DFT results

r2SCAN-L run on silver aluminium telluride in I-42d, ε_biax = +3% in the (100) plane, all other strains zero finished: hole mass (harmonic mean over directions) = 0.340 m_e
TPSS run on Sn2AgNiPd4 in P4/nmm (remark: doubtful: it includes the strain energy of another functional's geometry) finished: energy of formation = -0.4 eV per atom
vdW-DF-cx run on Pb5GeO8 in P-1, (001)-plane biaxial strain: -2% (remark: doubtful) finished: hole mass (harmonic mean over directions) = 1.296 m_e
DD-r2SCANH run on Cd3SiS2F6 in P-3m1 finished: calculated smallest direct gap = 5.276 eV
OFR2 run on NiPt2Rh3 in P3m1 (remark: not the ground state; doubtful: it includes the strain energy of another functional's geometry) finished: energy of formation = 0.1 eV per atom
SCAN run on PdS6Br2 in P-1, -0.5% uniaxial strain along [001] finished: calculated smallest direct gap = 1.284 eV
hybrid DFT (HSE06) run on Ni3Pd3GeSi5 in P4mm, -3.6% uniaxial deformation along [110] finished: density of states within about 0.4 eV of the Fermi level = 0.232 states/eV per atom, energy relative to the unstrained cell = 14.05 meV/atom, uniaxial stress, positive in tension = -9.415 GPa
DFT (PBEsol) run on Ni3Fe4Co in C2 finished: energy of formation = 0.0 eV per atom